Simulation summary

tetragonal Pd-Cu-Ga compound Pd2CuGa (space group I4/mmm); r2SCAN; interband contribution to ε2 at 0.5 eV 13; interband contribution to ε2 at 0.75 eV 11; interband contribution to ε2 at 1 eV 14; interband contribution to ε2 at 1.25 eV 12; interband contribution to ε2 at 1.5 eV 13; interband contribution to ε2 at 2 eV 14